DFT results

r2SCAN predicts that GeO4Zr in Cmmm ((001) plane strained biaxially by +1.5%) has a lattice constant a of 6.621 Å, a lattice constant b of 6.778 Å, a lattice constant c of 3.033 Å, a density of 5.559 g/cm³, a mean distance to the nearest neighbour of 1.951 Å and a shortest distance from Zr to its first shell of neighbours of 2.064 Å.

r2SCAN predicts that CdZnSn2As4 in I-4 (at 3 GPa) has a lattice constant a of 5.901 Å, a lattice constant c of 11.76 Å, a density of 5.800 g/cm³, a mean distance to the nearest neighbour of 2.495 Å, a shortest distance from Sn to its first shell of neighbours of 2.584 Å and a longest distance from Sn to its first shell of neighbours of 2.598 Å.

PBEsol predicts that SrMg2In2 in I4/mmm has a lattice constant a of 4.691 Å, a lattice constant c of 12.58 Å, a density of 4.388 g/cm³ and a mean distance to the nearest neighbour of 3.023 Å.

r2SCAN predicts that Ag2CaGeSi in I4mm has a lattice constant a of 4.282 Å, a lattice constant c of 10.73 Å, a density of 6.017 g/cm³ and a mean distance to the nearest neighbour of 2.610 Å.

r2SCAN gives HfTi2N2 in C2/m a lattice constant a of 5.155 Å, a lattice constant b of 9.607 Å, a lattice constant c of 3.118 Å, a density of 8.159 g/cm³, a mean distance to the nearest neighbour of 2.098 Å and a mean distance from N to its 6 nearest neighbours of 2.129 Å.

r2SCAN gives Ti2RuZn intermetallic in P4/mmm (-2% uniaxial deformation along [001]) a lattice constant a of 3.107 Å, a lattice constant c of 6.094 Å, a density of 7.401 g/cm³, a mean distance to the nearest neighbour of 2.663 Å, a shortest distance from Zn to its first shell of neighbours of 2.695 Å and a longest distance from Zn to its first shell of neighbours of 2.695 Å.

HSE06 predicts that AlB2N3 in P-4m2 has a lattice constant a of 2.699 Å, a lattice constant c of 11.84 Å, a density of 3.489 g/cm³, a mean distance to the nearest neighbour of 1.657 Å, a shortest distance from N to its first shell of neighbours of 1.605 Å and a longest distance from N to its first shell of neighbours of 1.808 Å.

r2SCAN predicts that Cs2I2KNaO in Immm ((001) plane strained biaxially by +2.4%) has a lattice constant a of 4.960 Å, a lattice constant b of 5.934 Å, a lattice constant c of 18.83 Å, a density of 3.582 g/cm³, a mean distance to the nearest neighbour of 2.937 Å and a shortest distance from O to its first shell of neighbours of 2.480 Å.

r2SCAN gives FeNi7 in Fm-3m a lattice constant a of 6.992 Å, a density of 9.067 g/cm³ and a mean distance to the nearest neighbour of 2.472 Å.

PBEsol predicts that FSTb in P4/nmm has a lattice constant a of 3.754 Å, a lattice constant c of 6.811 Å, a density of 7.267 g/cm³ and a mean distance to the nearest neighbour of 2.557 Å. Experimentally, FSTb (P4/nmm) has a = 3.81, c = 6.84 Å (PbFCl type, X-ray powder diffraction) and a density of 7.04 g/cm³ (tetragonal PbFCl type, X-ray density).

r2SCAN predicts that Ti2Se3 in R-3c (+0.5% biaxial strain in the (0001) plane) has a lattice constant a of 6.427 Å, a lattice constant c of 17.49 Å, a density of 5.297 g/cm³, a mean distance to the nearest neighbour of 2.551 Å, a shortest distance from Ti to its first shell of neighbours of 2.551 Å and a longest distance from Ti to its first shell of neighbours of 2.790 Å.

HSE06+D3 predicts that As2F2HfO6 in P-3m1 has a lattice constant a of 5.643 Å, a density of 4.566 g/cm³ and a mean distance to the nearest neighbour of 1.697 Å.

HSE06 predicts that PRb2SbSn2 in P3m1 has a lattice constant a of 4.246 Å, a lattice constant c of 13.55 Å, a density of 4.406 g/cm³ and a mean distance to the nearest neighbour of 3.030 Å.

r2SCAN gives NbRh2Al3 in P4/mmm a lattice constant a of 2.949 Å, a lattice constant c of 9.905 Å, a density of 7.320 g/cm³, a mean distance to the nearest neighbour of 2.612 Å, a shortest distance from Al to its first shell of neighbours of 2.560 Å and a longest distance from Al to its first shell of neighbours of 2.998 Å.

r2SCAN gives Ag2GaAlO4 in I-4 a lattice constant a of 5.043 Å, a lattice constant c of 8.233 Å, a density of 5.972 g/cm³ and a mean distance to the nearest neighbour of 1.929 Å.

r2SCAN gives Ta4V3 in P6/mmm a lattice constant a of 4.970 Å, a lattice constant c of 5.291 Å, a density of 12.86 g/cm³, a mean distance to the nearest neighbour of 2.619 Å and a mean distance from V to its 4 nearest neighbours of 2.485 Å.